Relaxed structures from a DFT study of an ordered monolayer of the thiol C10H5F17S (R-SH → RS* + ½ H2, R = 1H,1H,2H,2H-perfluorodecyl) on bare Pt(111)

They can include metastable forms, forms that only their symmetry keeps from distorting, and reference structures, such as a clean host or a free molecule. Many lattices were held, and may come from another functional. Learned potentials proposed many of the starting structures, and made any amorphous part.

A slab (10 C, 17 F, 4 H, 16 Pt and 1 S atoms), relaxed in rev-vdW-DF2 with the first 8 atoms held:
48
Lattice="-5.5512 0 0 0 -4.8075 0 0 0 42" pbc="T T F"
Pt -2.776 -3.205 1
Pt 0 -3.205 1
Pt -4.163 -0.801 1
Pt -1.388 -0.801 1
Pt -4.163 -4.006 3.266
Pt -1.388 -4.006 3.266
Pt -2.776 -1.603 3.266
Pt 0 -1.603 3.266
Pt -2.832 -0.037 5.521
Pt -1.402 -2.479 5.569
Pt -4.218 -2.394 5.601
Pt -0.037 -0.029 5.561
Pt -2.921 -3.297 7.823
Pt -1.578 -0.915 7.79
Pt -0.219 -3.311 8.003
Pt -4.319 -0.948 7.974
S -4.786 -4.402 9.801
H -1.232 -0.98 10.147
C -0.469 -0.533 10.812
H -5.426 -1.343 11.266
H -1.75 -3.68 11.407
C -1.098 -4.441 11.871
F -3.018 -1.027 12.142
H -0.324 -3.925 12.462
C -1.937 -0.478 12.818
F -1.188 -1.536 13.29
F -3.304 -3.511 13.557
C -2.477 -4.492 14.049
F -4.382 -1.012 14.526
F -1.396 -3.915 14.653
C -3.269 -0.495 15.13
F -2.473 -1.511 15.567
F -4.53 -3.461 15.957
C -3.724 -4.473 16.389
F -0.08 -1.005 16.889
F -2.61 -3.956 16.981
C -4.509 -0.492 17.472
F -3.703 -1.51 17.893
F -0.219 -3.471 18.334
C -4.946 -4.479 18.741
F -3.831 -3.954 19.326
F -1.284 -1.032 19.275
C -0.157 -0.5 19.829
F -4.894 -1.504 20.269
F -1.445 -3.506 20.784
C -0.606 -4.514 21.102
F -5.093 -4.014 21.764
F -1.259 -0.567 21.916

A slab (10 C, 17 F, 4 H, 16 Pt and 1 S atoms), relaxed in rev-vdW-DF2 with the first 8 atoms held:
48
Lattice="-5.5512 0 0 0 -4.8075 0 0 0 42" pbc="T T F"
Pt -2.776 -3.205 1
Pt 0 -3.205 1
Pt -4.163 -0.801 1
Pt -1.388 -0.801 1
Pt -4.163 -4.006 3.266
Pt -1.388 -4.006 3.266
Pt -2.776 -1.603 3.266
Pt 0 -1.603 3.266
Pt -1.354 -2.435 5.526
Pt -5.513 -4.784 5.593
Pt -4.149 -2.412 5.558
Pt -2.786 -0.049 5.562
Pt -2.646 -3.277 7.812
Pt -1.311 -0.851 7.774
Pt -5.453 -3.296 7.986
Pt -4.029 -0.856 7.998
S -4.672 -2.134 9.844
H -0.874 -0.473 10.182
H -1.38 -2.121 10.663
C -0.568 -1.383 10.725
C -0.218 -1.067 12.18
F -1.785 -4.082 12.263
H -4.953 -0.329 12.25
H -5.459 -1.971 12.727
F -2.536 -1.319 12.679
C -1.449 -0.484 12.855
C -1.27 -0.23 14.387
F -0.324 -4.054 14.522
F -3.06 -3.489 14.564
F -0.787 -1.377 14.952
F -3.48 -0.811 15.037
C -2.566 -4.614 15.163
C -2.373 -4.332 16.701
F -1.465 -3.326 16.845
F -4.177 -2.787 16.875
F -1.883 -0.655 17.284
F -4.607 -0.117 17.293
C -3.695 -3.925 17.452
C -3.526 -3.658 18.994
F -2.616 -2.656 19.159
F -5.311 -2.083 19.175
F -3.058 -4.789 19.596
F -0.232 -4.218 19.567
C -4.846 -3.239 19.726
C -4.706 -2.999 21.268
F -3.738 -2.1 21.542
F -0.337 -2.522 21.723
F -4.43 -4.152 21.911

A slab (10 C, 17 F, 4 H, 16 Pt and 1 S atoms), relaxed in rev-vdW-DF2 with the first 8 atoms held:
48
Lattice="2.7756 4.8075 0 -2.7756 4.8075 0 0 0 42" pbc="T T F"
Pt 0 1.603 1
Pt -1.388 4.006 1
Pt 1.388 4.006 1
Pt 0 6.41 1
Pt 0 3.205 3.266
Pt -1.388 5.609 3.266
Pt 1.388 5.609 3.266
Pt 0 8.012 3.266
Pt -2.73 4.791 5.523
Pt -1.351 7.18 5.522
Pt 0.035 4.789 5.559
Pt -1.386 2.403 5.656
Pt 0.14 1.529 7.82
Pt 1.546 3.918 7.778
Pt -1.242 3.89 7.986
Pt 0.185 6.346 8.003
S -0.807 5.257 9.8
H 1.438 4.386 10.283
C 0.478 4.388 10.827
H 0.126 3.35 10.928
H 1.005 6.096 12.087
C 0.561 5.09 12.179
H -0.445 5.207 12.613
F -0.06 9.015 12.721
F 0.939 2.988 13.243
C 1.4 4.288 13.158
F -0.616 1.235 14.54
C 1.396 4.907 14.591
F 0.104 5.252 14.893
F 0.295 8.188 15.344
C 1.92 3.995 15.747
F 0.974 3.04 15.984
C 2.213 4.786 17.086
F -2.027 5.163 17.09
F 1.435 5.906 17.119
F -0.299 7.525 18.235
C 1.919 3.955 18.38
F 0.565 3.83 18.512
F -0.555 1.128 19.693
F -1.717 4.415 19.719
C 2.482 4.595 19.696
F -1.161 7.452 20.804
C 1.865 3.973 21.001
F 0.693 4.612 21.273
F -1.728 3.236 22.182
C 0.002 8.893 22.266
F -2.315 5.35 22.407
F 2.05 3.761 23.358

A slab (10 C, 17 F, 4 H, 20 Pt and 1 S atoms), relaxed in rev-vdW-DF2 with the first 10 atoms held:
52
Lattice="-6.939 2.4037 0 0 -4.8075 0 0 0 42" pbc="T T F"
Pt -2.776 -3.205 1
Pt 0 -3.205 1
Pt -4.163 -0.801 1
Pt -1.388 -0.801 1
Pt -5.551 1.603 1
Pt -1.388 -4.006 3.266
Pt -5.551 -1.603 3.266
Pt -2.776 -1.603 3.266
Pt 0 -1.603 3.266
Pt -4.163 0.801 3.266
Pt -5.529 0.047 5.53
Pt -2.763 0.041 5.53
Pt -6.894 -2.399 5.571
Pt -1.397 -2.398 5.561
Pt -4.15 -2.347 5.592
Pt -4.134 -0.844 7.835
Pt -6.898 -0.712 7.819
Pt -1.368 -0.709 7.833
Pt -2.601 -3.094 7.932
Pt -5.664 1.713 7.971
S -4.162 0.795 9.384
H -6.217 -0.988 10.541
H -6.73 0.666 10.955
C -4.586 0.343 11.126
C -6.03 -0.141 11.228
H -3.851 -0.428 11.407
H -4.413 1.254 11.718
F -1.08 0.231 12.251
F -1.673 -2.451 12.421
C -6.298 -0.588 12.651
C -0.84 -3.411 12.935
F -5.497 -1.677 12.954
F -5.958 0.414 13.531
F -2.858 -0.468 14.163
F -3.512 -3.158 14.261
C -1.178 -3.606 14.458
C -2.642 0.731 14.778
F -0.308 -4.525 14.965
F -0.982 -2.411 15.084
F -4.781 -0.896 15.947
C -2.944 0.593 16.318
F -5.243 1.238 16.332
C -4.422 0.202 16.672
F -2.116 -0.354 16.85
F -2.683 -3.016 16.906
F -6.893 -0.851 17.797
C -4.644 -0.124 18.195
F -4.165 -1.372 18.451
C -6.145 -0.098 18.637
F -6.631 1.161 18.651
F -3.97 0.766 18.977
F -6.24 -0.611 19.883

A slab (10 C, 17 F, 4 H, 20 Pt and 1 S atoms), relaxed in rev-vdW-DF2 with the first 10 atoms held:
52
Lattice="-6.939 2.4037 0 0 -4.8075 0 0 0 42" pbc="T T F"
Pt -2.776 -3.205 1
Pt 0 -3.205 1
Pt -4.163 -0.801 1
Pt -1.388 -0.801 1
Pt -5.551 1.603 1
Pt -1.388 -4.006 3.266
Pt -5.551 -1.603 3.266
Pt -2.776 -1.603 3.266
Pt 0 -1.603 3.266
Pt -4.163 0.801 3.266
Pt -4.173 -2.409 5.537
Pt -5.582 0.011 5.528
Pt -2.76 0.012 5.528
Pt -1.422 -2.421 5.583
Pt -6.914 2.387 5.591
Pt -4.183 -0.749 7.723
Pt -0.019 -3.154 7.872
Pt -2.743 -3.136 7.949
Pt -1.399 -0.747 7.856
Pt -5.616 1.658 7.979
S -4.158 -2.985 9.764
H -2.112 -0.539 10.397
H -4.562 -0.482 10.511
C -4.022 0.385 10.913
H -1.964 -3.779 11.217
C -2.546 0.094 11.195
H -4.537 0.748 11.817
F -0.442 -1.915 12.095
F -0.119 -4.581 12.534
C -2.362 -0.582 12.536
F -3.042 -1.79 12.58
C -0.86 -0.869 12.883
F -2.89 0.203 13.539
F -5.782 -0.393 14.097
F -5.206 1.741 14.262
C -0.588 -1.2 14.394
C -6.052 0.779 14.738
F -1.434 -2.208 14.754
F -0.879 -0.089 15.13
F -4.056 -1.034 15.993
F -3.448 1.09 16.213
C -5.784 0.589 16.279
C -4.324 0.135 16.642
F -6.66 -0.347 16.745
F -6.02 1.77 16.915
F -2.222 -1.599 17.858
C -4.074 -0.09 18.174
F -1.741 0.5 18.282
C -2.608 -0.5 18.542
F -4.901 -1.074 18.622
F -4.347 1.058 18.859
F -2.565 -0.776 19.864

A slab (10 C, 17 F, 4 H, 20 Pt and 1 S atoms), relaxed in rev-vdW-DF2 with the first 10 atoms held:
52
Lattice="-6.939 2.4037 0 0 -4.8075 0 0 0 42" pbc="T T F"
Pt -2.776 -3.205 1
Pt 0 -3.205 1
Pt -4.163 -0.801 1
Pt -1.388 -0.801 1
Pt -5.551 1.603 1
Pt -1.388 -4.006 3.266
Pt -5.551 -1.603 3.266
Pt -2.776 -1.603 3.266
Pt 0 -1.603 3.266
Pt -4.163 0.801 3.266
Pt -4.187 -2.387 5.53
Pt -1.363 -2.391 5.528
Pt -2.777 -0.002 5.538
Pt -5.52 -0.013 5.592
Pt -0.027 -0.016 5.586
Pt -2.778 -3.146 7.72
Pt -6.934 -0.746 7.863
Pt -5.552 1.663 7.871
Pt -4.21 -0.728 7.98
Pt -1.339 -0.736 7.953
S -2.749 -0.579 9.771
H -3.336 -2.859 10.374
H -0.792 -2.857 10.429
C -2.777 -2.055 10.874
C -1.41 -2.575 11.304
F -6.936 1.77 11.41
H -3.363 -1.708 11.739
H -1.585 -3.49 11.892
F -5.565 -0.48 12.05
C -0.607 -1.617 12.168
C -6.428 0.054 12.975
F -1.435 -0.971 13.068
F -4.881 -2.989 13.285
F -0.082 -3.366 13.673
C -5.599 0.9 13.999
F -3.86 -0.733 14.078
F -6.456 1.535 14.845
F -2.732 -3.29 14.886
C -4.606 0.07 14.89
F -5.354 -0.693 15.731
C -3.605 0.919 15.749
F -2.154 -0.926 16.156
F -4.306 -2.938 16.429
F -0.842 -3.333 16.685
C -2.785 0.094 16.808
C -1.703 -3.891 17.581
F -3.652 -0.416 17.73
F -0.118 -0.854 17.978
F -2.331 -2.906 18.289
C -0.824 0.116 18.6
F -6.89 -1.42 19.164
F -1.578 -0.433 19.573

A slab (10 C, 17 F, 4 H, 24 Pt and 1 S atoms), relaxed in rev-vdW-DF2 with the first 12 atoms held:
56
Lattice="-1.3878 7.2112 0 -5.5512 0 0 0 0 42" pbc="T T F"
Pt -5.551 1.603 1
Pt -2.776 1.603 1
Pt -4.163 4.006 1
Pt -1.388 4.006 1
Pt -5.551 6.41 1
Pt -2.776 6.41 1
Pt -4.163 0.801 3.266
Pt -1.388 0.801 3.266
Pt -5.551 3.205 3.266
Pt -2.776 3.205 3.266
Pt -4.163 5.609 3.266
Pt -1.388 5.609 3.266
Pt -4.16 2.406 5.547
Pt -1.384 2.404 5.546
Pt -4.149 7.202 5.516
Pt -1.393 7.194 5.506
Pt -5.546 4.796 5.558
Pt -2.769 4.763 5.679
Pt -5.551 1.597 7.804
Pt -2.774 1.621 7.84
Pt -5.553 6.487 7.793
Pt -2.775 6.488 7.882
Pt -4.134 4.081 7.996
Pt -1.42 4.06 7.995
S -5.541 3.777 9.804
H -6.156 6.103 10.196
H -3.616 5.989 10.42
C -5.651 5.334 10.805
F -3.581 0.897 11.159
C -4.287 5.824 11.285
F -0.875 0.707 11.588
H -6.303 5.058 11.651
H -3.815 5.099 11.968
C -4.462 7.148 12.011
C -1.752 0.494 12.619
F -2.337 2.806 12.614
F -5.37 6.996 13.044
F -5.212 2.621 13.124
C -1.88 1.82 13.45
F -2.632 6.73 13.435
C -0.551 2.326 14.121
F -1.219 4.609 14.237
F -2.791 1.617 14.444
F -4.064 4.434 14.718
F -5.604 1.331 14.902
C -0.727 3.605 15.021
C -4.96 4.119 15.703
F -5.653 6.402 15.857
F -1.622 3.325 16.012
F -2.92 6.258 16.357
F -4.446 3.122 16.478
C -5.148 5.385 16.609
C -3.845 5.925 17.284
F -6.019 5.091 17.618
F -4.164 7.036 17.987
F -3.324 5.012 18.129

A slab (10 C, 17 F, 4 H, 24 Pt and 1 S atoms), relaxed in rev-vdW-DF2 with the first 12 atoms held:
56
Lattice="-1.3878 7.2112 0 -5.5512 0 0 0 0 42" pbc="T T F"
Pt -5.551 1.603 1
Pt -2.776 1.603 1
Pt -4.163 4.006 1
Pt -1.388 4.006 1
Pt -5.551 6.41 1
Pt -2.776 6.41 1
Pt -4.163 0.801 3.266
Pt -1.388 0.801 3.266
Pt -5.551 3.205 3.266
Pt -2.776 3.205 3.266
Pt -4.163 5.609 3.266
Pt -1.388 5.609 3.266
Pt -1.417 2.359 5.531
Pt -2.803 4.789 5.532
Pt -1.398 7.154 5.529
Pt -2.797 0.005 5.605
Pt -4.182 2.367 5.561
Pt -5.527 4.763 5.567
Pt -5.663 1.498 7.805
Pt -1.448 3.952 7.759
Pt -5.65 6.32 7.885
Pt -2.845 6.333 7.877
Pt -2.867 1.464 7.986
Pt -4.255 3.954 7.957
S -3.675 2.674 9.795
H -1.365 3.38 10.172
H -2.781 5.488 10.334
C -2.292 3.414 10.772
C -2.625 4.834 11.215
F -5.88 5.52 11.29
F -0.772 0.428 11.61
H -2.187 2.732 11.631
H -3.543 4.858 11.825
C -1.491 5.402 12.04
F -3.934 0.835 12.545
C -1.802 6.801 12.637
F -1.201 4.554 13.089
C -4.798 0.265 13.442
F -2.88 6.657 13.469
F -0.736 2.087 13.841
F -3.858 3.137 13.871
F -5.51 6.535 14.155
C -5.309 1.354 14.453
C -4.193 2.345 14.937
F -3.102 1.618 15.318
F -0.291 0.707 15.528
F -2.836 4.821 15.584
F -5.656 4.045 15.719
C -4.604 3.278 16.13
C -3.458 4.22 16.639
F -4.671 6.277 16.93
F -4.998 2.511 17.187
F -2.548 3.461 17.316
C -3.932 5.364 17.597
F -2.837 5.98 18.098
F -4.662 4.868 18.619

A slab (10 C, 17 F, 4 H, 24 Pt and 1 S atoms), relaxed in rev-vdW-DF2 with the first 12 atoms held:
56
Lattice="-1.3878 7.2112 0 -5.5512 0 0 0 0 42" pbc="T T F"
Pt -5.551 1.603 1
Pt -2.776 1.603 1
Pt -4.163 4.006 1
Pt -1.388 4.006 1
Pt -5.551 6.41 1
Pt -2.776 6.41 1
Pt -4.163 0.801 3.266
Pt -1.388 0.801 3.266
Pt -5.551 3.205 3.266
Pt -2.776 3.205 3.266
Pt -4.163 5.609 3.266
Pt -1.388 5.609 3.266
Pt -4.156 2.407 5.543
Pt -1.38 2.409 5.55
Pt -4.146 7.206 5.517
Pt -1.389 7.197 5.506
Pt -5.543 4.799 5.559
Pt -2.769 4.767 5.676
Pt -5.539 1.604 7.804
Pt -2.763 1.631 7.842
Pt -5.534 6.493 7.798
Pt -2.769 6.498 7.878
Pt -4.118 4.071 7.992
Pt -1.406 4.089 7.992
S -5.548 3.763 9.793
H -4.818 6.026 10.33
H -1.774 6.214 10.283
C -5.444 5.283 10.85
C -1.262 5.859 11.2
F -1.555 1.082 11.386
F -4.401 0.764 11.594
H -1.904 5.109 11.689
H -4.919 4.926 11.752
C -6.632 7.03 12.148
C -1.024 0.539 12.525
F -2.685 3.079 12.913
F -3.269 6.787 12.991
F -5.594 2.623 13.137
F -6.045 6.584 13.316
C -0.901 1.664 13.613
C -2.24 2.384 14.009
F -3.161 1.444 14.348
F -3.972 4.718 14.563
F -0.375 1.109 14.739
F -1.195 4.344 14.862
C -2.099 3.384 15.218
C -3.434 4.091 15.649
F -4.302 3.133 16.089
F -5.115 6.571 16.201
F -1.635 2.703 16.304
F -2.404 6.126 16.384
C -3.267 5.152 16.793
C -4.583 5.876 17.227
F -5.492 4.992 17.69
F -2.764 4.536 17.9
F -4.278 6.742 18.221
